Computed values

- NaSr3RuO6 in R-3c: r²SCAN principal component of the electric field gradient at the sodium site -1.63 ×10²¹ V/m², η of the EFG at Na 0.00, Na NQCC (absolute value) 4.10 MHz, Na NQR frequency ν_NQR (highest line) 2.05 MHz, principal component of the electric field gradient at the strontium site -6.30 ×10²¹ V/m², η of the EFG at Sr 0.29
- La2CoSn4 in Amm2: r²SCAN average Bader volume per La atom 24.1 Å^3, average Bader volume per Co atom 16.6 Å^3, average Bader volume per Sn atom 30.3 Å^3
- TlHgCl3 in Pnma: r²SCAN+rVV10 E(VB) − E(VB−1) 0.00 eV
- SrNiPdAs2 in P4/nmm: r²SCAN imaginary dielectric function ε2 (interband only) at 3 eV 5.6, imaginary dielectric function ε2 (interband only) at 5 eV 7.2
- V3MoMn2 in P4/mmm: r²SCAN net magnetic moment μ 0.0 μ_B/atom
- Sr2PtAu in Amm2: r²SCAN modulus of elasticity in shear 23.8 GPa, tensile modulus 61.8 GPa, Poisson ratio 0.30, ρ 8.47 g cm⁻³, modulus of hydrostatic compression 50.1 GPa, universal anisotropy 0.29
- ScFe2RuC in P4/mmm: r²SCAN 3d orbital population per Sc atom (occupied states) 1.8, occupied Sc 3d band center relative to the Fermi level -2.10 eV, 3d orbital population per Fe atom (occupied states) 6.7, occupied Fe 3d band center relative to the Fermi level -2.26 eV, 4d orbital population per Ru atom (occupied states) 7.2, occupied Ru 4d band center relative to the Fermi level -2.70 eV
- VAl5 in P6322: r²SCAN 3d orbital population per V atom (occupied states) 4.1, occupied V 3d band center relative to the Fermi level -1.25 eV, 3p orbital population per Al atom (occupied states) 2.2, occupied Al 3p band center relative to the Fermi level -4.09 eV
- Fr2GaAlSe4 in C2: r²SCAN+rVV10 average partial charge on francium by Bader partitioning 0.83 e, average partial charge on gallium by Bader partitioning 1.06 e, average partial charge on aluminum by Bader partitioning 2.23 e, average partial charge on selenium by Bader partitioning -1.24 e
- Li3Pa3ZrSe8 in R-3m: r²SCAN shortest Zr–Se distance 2.76 Å, shortest Li–Se distance 2.78 Å, shortest Pa–Se distance 2.89 Å
- Nd2ScCrO6 in P21/c: r²SCAN+U Cr NQCC (absolute value) 2.40 MHz, Cr NQR frequency ν_NQR (highest line) 1.24 MHz
- C6H8ClNO2 in P-1: r²SCAN+rVV10 electron effective mass at 19° from [110] 3.9 m_e, electron effective mass at 18° from [1−1−1] 7.2 m_e, electron effective mass at 17° from [1−11] 12 m_e